{"compound": "Sr2Bi2Te5", "space_group": "P-3m1", "method": "r2SCAN+rVV10", "CBM effective mass [mₑ]": 0.26}
{"compound": "Cs₃LaU₂O₉", "space_group": "#164", "method": "r2SCAN+SOC", "valence-band spin splitting [meV]": 0.00, "valence-band spin-splitting coefficient α [eV Å]": 0.00, "conduction band spin-splitting energy [meV]": 0.00, "conduction-band spin-splitting constant α [eV Å]": 0.00}
{"compound": "Na2ThGeSe4", "space_group": "P2/m", "method": "r2SCAN+rVV10", "electron effective mass for density of states calculations [mₑ]": 1.3, "effective density of states in the conduction band at room temperature [cm^-3]": 3.9e+19, "splitting between the lowest and second-lowest conduction bands [eV]": 0.31, "effective mass of a hole (m*_h) [mₑ]": 0.57, "hole density-of-states effective mass [mₑ]": 0.87, "effective DOS N_v (T = 300 K) [cm^-3]": 2e+19}
{"compound": "Ti2Co2Au", "space_group": "P4/mbm", "method": "r2SCAN", "magnitude of C_Q(Co) [MHz]": 53.8, "maximum cobalt nuclear quadrupole resonance (NQR) frequency [MHz]": 11.5}